Simulation summary

crystal  space group  case  functional  remark  result
Li2BeZnSb2  P-4m2, No. 115  -  HSE06  -  calculated smallest direct gap 1.345 eV
CaRh2B2  Fddd, No. 70  -  OFR2  -  density of states within about 0.2 eV of the Fermi level 0.197 states/eV per atom
FeRhNi  I4mm, No. 107  -  SevenNet-l3i5 (machine-learned potential)  doubtful: it relaxed to a cell whose proportions differ from the given one's by over 8%  shear modulus (Hill average) 66.84 GPa; Young's modulus (Hill average) 186.6 GPa; elastic constant C11 373.7 GPa; elastic constant C12 204.6 GPa; elastic constant C13 310.6 GPa; elastic constant C33 432.8 GPa
NaLiRaSnSe4  I-4, No. 82  +3.6% uniaxial deformation along [001]  r²SCAN+D3(BJ)+SOC  -  energy relative to the unstrained cell 3.408 meV/atom; uniaxial stress, positive in tension 1.009 GPa
Au2AgIn  P4/mmm  -  PET-MAD-S 1.6 (machine-learned potential)  -  shear modulus (Hill average) 11.83 GPa; Young's modulus (Hill average) 33.90 GPa; elastic constant C11 85.21 GPa; elastic constant C12 80.17 GPa; elastic constant C13 77.87 GPa; elastic constant C33 133.2 GPa
PbZn3Te4  P-43m, No. 215  -  MACE-MPA-0 (machine-learned potential)  -  lowest optical phonon at the zone centre (negative if imaginary) 14.66 cm⁻¹
In2GaAl2As5  I-4m2, No. 119  -  TPSSh  -  calculated band gap 1.2 eV
Si2ClF5  I4mm, No. 107  -  HSE06  -  volume 22 Å³ per atom
Cu2InAlSe4  I-4, No. 82  ε_biax = +1.5% in the (001) plane  r2SCAN  -  energy relative to the unstrained cell 2.281 meV/atom; mean in-plane stress, positive in tension 1.040 GPa
Sr8N4Se  F-43m, No. 216  -  WC  doubtful: it includes the strain energy of another functional's geometry  formation energy -1.0 eV per atom
CaRh2Zn2B  P4/mmm, No. 123  -  PET-OMat-S (machine-learned potential)  -  formation energy -0.5 eV per atom
Hg2Zn3S2Te3  R3m, No. 160  -  PBEsol  -  elastic constant C44 17.03 GPa; Poisson's ratio (Hill average) 0.336; longitudinal speed of sound in a polycrystal 3.467 km/s; transverse speed of sound in a polycrystal 1.722 km/s; elastic Debye temperature 192.3 K
HfTaZn  Ima2, No. 46  -  PBEsol  -  bulk modulus 153 GPa
Ti2RhAl5  Cmmm, No. 65  -  HSE06  doubtful: it includes the strain energy of another functional's geometry  formation energy -0.6 eV per atom
SnHg4Se5  I-4, No. 82  -  PBEsol  -  elastic constant C13 43.33 GPa; elastic constant C33 56.32 GPa; elastic constant C44 0.64 GPa; Poisson's ratio (Hill average) 0.478; longitudinal speed of sound in a polycrystal 2.584 km/s; transverse speed of sound in a polycrystal 0.532 km/s
PdAl  R-3m, No. 166  -  LDA (VWN)  -  calculated band gap 0.0 eV